monoclinic NO2, 2 GPa by r2SCAN+D3(BJ) => distance from N to its farthest first-shell neighbor 1.185 Å, volume change -11.30 %
TaN2F4 (space group P-1, #2), uniaxial [001] strain of -3% by rVV10 => distance from N to its farthest first-shell neighbor 1.104 Å, mean ε_trans 0.563 %